DFT results

compound & space group & functional & result \\
\hline
CsScS4H4 & I-4 & HSE06 & computed least direct gap 4.78 eV \\
AcCs3Cl6 & R-3 & PBE & density 2.94 g/cm³; energy above competing phases 10 meV/atom; cohesive energy 3.69 eV/atom \\
TcFeF7 & P-1 & r2SCAN & magnetisation μ0M in r2SCAN 0.00 T \\
PdNiMn & I4mm & r2SCAN & magnetic moment 0.00 μB/atom \\